HISS run on As dangling bond (backed by one Al, one Ga and one In) near the interface of Al₂O₃ on As-terminated In₀.₅Ga₀.₅As(001), 1.1 Å into the In0.5Ga0.5As from interface 1, the upper As-terminated (001) face of In0.5Ga0.5As against Al2O3, total charge +1, reaction: As-H + H on an anion → bare As + H2 (remark: one path at one site in one model; the bonds that change differ from those named; not checked against measurements) finished: energy of the initial configuration referenced to the lone neutral dangling bond, a free H2 molecule and a hole at the In0.5Ga0.5As VBM = -0.73 eV, ETS relative to isolated DB⁰ + H2(g) + h⁺ at the In0.5Ga0.5As VBM = 0.52 eV, energy of the final state with respect to the bare neutral dangling bond, a free H2 molecule and a hole at the In0.5Ga0.5As valence band maximum = -0.43 eV